At the LC-ωPBE-D3(BJ)/SMD//B3LYP-D4 level, the aqueous cleavage of the Ge-Si bond of GeH2(SiH3)-SiH3 (a cluster model of SiGe) by OH⁻ (3 further explicit waters, etchant at 1 mol/L, direct path with no adduct) (remark: this method missed its lab check) shows a free energy of the pre-reaction complex with respect to the isolated reactants at 25 °C of 35.0 kJ/mol, a free energy at 25 °C of the bond-cleaved intermediate with a new group on the centre, relative to the isolated reactants of 124.3 kJ/mol, a Gibbs free energy change from the isolated reactants to the second transition state (hydrogen transfer) at 25 °C of 131.8 kJ/mol and a ΔG of the product complex vs. separated reactants (25 °C) of 34.7 kJ/mol.
According to rev-vdW-DF2, substrate-free 1L 2H-MoSe₂ with one Ag adatom (remark: such values missed their lab check) has a charge-state transition level (+/0) referenced to the VBM of 0.47 eV, a charge-state transition level (+/0) under the CBM of 1.03 eV, a vacuum-referenced (+1/0) charge transition level of -5.07 eV, a charge-state transition level (0/−) referenced to the VBM of 1.54 eV, a charge-state transition level (0/−) under the CBM of -0.04 eV and a vacuum-referenced (0/-1) charge transition level of -4.00 eV.
At the HSE06 on r2SCAN geometries level, an O atom (bonded to 3 In; 3.71 Å from the defect) at an O vacancy (charge 0; the missing O was bonded to 1 In, 1 Ga and 1 Zn; nearest metals Zn at 1.6 Å, Ga at 1.8 Å, In at 2.5 Å, Zn at 2.6 Å and In at 3.1 Å) in underdense amorphous InGaZnO₄ of density 5.24 g/cm³ (remark: such values missed their lab check; a learned potential made the glass) shows a C_Q(¹⁷O) of 4.95 MHz.
According to RPBE//r2SCAN+rVV10, the reaction SiH2Cl2(g) → SiHCl2* + H* (dissociative adsorption) at the two atoms of one dimer (bare Si and bare Si) on clean strained Si(001)-(2×1), ε∥ = +3.0% (surface supercell of 2.51 nm²) (remark: r2SCAN+rVV10 missed its lab check on barriers) has a transition-state energy relative to the adsorbed state of 0.08 eV, an ETS − E(separated reactants) of 0.28 eV, a reverse activation energy of 2.01 eV and an energetic span of the reaction path (largest rise from any state to a later one) of 0.28 eV.
According to ωB97M-V//ωB97X-D3(BJ), gaseous RhMe(CO)2 (name: dicarbonyl(methyl)rhodium) has a Rh(4d) character of the hole left by vertical ionisation of 79 %, a Rh(5s) character of the hole left by vertical ionisation of 10 %, a C(2p) character of the hole left by vertical ionisation of 7 % and a root-mean-square radius of the orbital emptied on vertical ionisation of 1.2 angstrom.
At the PBE0-D3(BJ) level, the gas-phase reaction SiHMe3 + H2O → SiHMe2(OH) + CH4 shows a ΔH(298 K) of reaction of -92.0 kJ/mol and a reaction entropy at 298 K and 1 bar of 5 J/(mol K).
At the harmonic transition-state theory on RPBE//rev-vdW-DF2 level, the reaction RuCp2* → Ru(cyclo[CCHCHCHCH])(Cp)* + H* on Ru(0001) precovered with 10.1 O per nm² (A = 1.59 nm²) (remark: the barrier may be too low, as DFT didn't follow the whole path; any barrier to entering the layer is left out; may be too fast, as any rise to the separated fragments isn't counted) shows a base-10 logarithm of the reaction probability per incident gas molecule at 300 °C, if not blocked by the layer of -13.6.
According to r2SCAN (VASP), Ge on Sb's site at the intrinsic stacking fault on (111) in AlSb (space group F-43m) (charge -1, relative to its site in the bulk on the polar fault's lower-energy side) (remark: not checked against measurements; uncertain by about 0.005 eV from the potential step across the fault) has an E_site (hexagonal stacking, 0.5 Å from the fault midplane toward the anion face) of 0.037 eV, a segregation energy in a hexagonally stacked layer 3.1 Å from the fault centre towards the cation face of 0.027 eV, a site energy E_site in cubic (ABC) stacking at a distance of 4.0 Å from the central plane of the fault in the anion-face direction of 0.013 eV and a site energy E_site in cubic (ABC) stacking at a distance of 11.2 Å from the central plane of the fault in the anion-face direction of 0.000 eV.
At the ωB97M-V/C-PCM//B3LYP-D4 level, OH⁻-induced rupture of the Ge–Ge bond in the model SiGe cluster Ge(GeH₃)(SiH₃)(OH)-GeH₃ in water (extra explicit waters: 3, etchant: 1 M, mechanism: associative) (remark: this method missed its lab check; ωB97M-V's barriers for Ge and SiGe are far above those from measured etch rates) shows a Gibbs free energy barrier at 25 °C (largest rise from the reactants or any preceding minimum) of 75.2 kJ/mol and a log10(k_Eyring/s⁻¹) per bond at 25 °C with 1 mol/L etchant of -0.4.
At the PBEsol ΔSCF on r2SCAN+rVV10 geometries level, an O atom (bonded to H and C, and to Ti of the surface) of intact adsorbed HCOOH on TiSi₂(001) (Strukturbericht C54, clean surface) (surface concentration Γ = 0.64 nm⁻²) (remark: not checked against measurements; the thin slab distorts; the surface is metastable, as it has a lower form) shows an O 1s core-electron binding energy shift (ΔCEBE) from the O with bonded neighbours H and C in HCOOH vapour, once the pre-adsorption work function is added to the surface value of -2.96 eV.
According to HSE06 on r2SCAN geometries, a Zn atom (bonded to 4 O; 3.15 Å from the defect) at an O vacancy (charge 0; the missing O was bonded to 3 In; nearest metals In at 1.8 Å, In at 1.9 Å, In at 2.3 Å, Zn at 3.1 Å and Zn at 3.2 Å) in amorphous In-Zn oxide (In:Zn = 1:5) (remark: such values missed their lab check; a learned potential made the glass) has a ⁶⁷Zn NMR quadrupolar coupling parameter C_Q of -26.4 MHz.
According to DFT-PBEsol, w-Al₀.₆₇Sc₀.₃₃N:B with B at 8.33% of cation sites ((0001) thin film under -1% biaxial strain, one quasirandom Al₂₈Sc₁₆B₄N₄₈ supercell) (remark: not checked against measurements) has an a-axis length of 3.219 angstrom and a c-axis lattice parameter of 4.962 angstrom.
According to scalar-relativistic ωB97M-V, a pair of neutral O and La atoms in vacuum (lowest state found, head-on (180° c.m. scattering), c.m. energies) (remark: not checked against measurements) has an internuclear separation at closest approach for E = 1000 eV of 0.4756 angstrom.
At the DFT-PBEsol level, diffusion of the Si self-interstitial along the (103)[010] symmetric tilt grain boundary in C11b WSi2 (remark: not checked against measurements) shows a migration barrier along [010] of 0.51 eV, a migration barrier along [3̄01] of 2.06 eV, a lowest activation energy for migration along the boundary minus that in the bulk of 0.08 eV and a migration barrier in the easiest direction minus the bulk's, plus the segregation energy of -1.57 eV.
At the r2SCAN+rVV10 level, the reaction Ta-O + H2 → Ta-H + H-O of one molecule with one Ta-O bond in amorphous Ta2O5 (at one 2.05 Å bond picked as typical, with the attacked Ta bonded to 6 O, and the leaving O to 3 Ta at angles of 108° and 124° to the bond) (remark: this method missed its lab check on reaction energies; a learned potential made the glass; the search is unsure in glasses with a metal; reducing the cations instead may be far more favourable; the attacked bond doesn't fully break) shows a reaction energy ΔE referenced to the isolated molecule and the bare glass, negative if favorable of 1.33 eV.
At the DFT-HSE06 level, B_Si-Cuᵢ in alpha-quartz silica (space group P3₂21, #154) (charge +1, spin 1/2, about C1 symmetry, nucleus: Si with 4 O at 1.58 to 1.65 Å, 2.78 Å from the atom with the most spin) shows a spin density integrated over the atom's Voronoi cell of 0.001 electrons.